At the r2SCAN+rVV10 level, Br/Si(100), coverage 6.8 Br nm⁻², adsorbed on the clean p(2×2) buckled-dimer reconstruction (1.18 nm^2 surface supercell) shows a mean Bader charge before the modification (surface Si bonded to 1 Br of the added atoms) of -0.01 e, a mean Bader charge after the modification (surface Si bonded to 1 Br of the added atoms) of 0.64 e, a mean length of the intact back bonds to Si before the modification (surface Si bonded to 1 Br of the added atoms) of 2.352 Å and a mean length of the intact back bonds to Si after the modification (surface Si bonded to 1 Br of the added atoms) of 2.375 Å.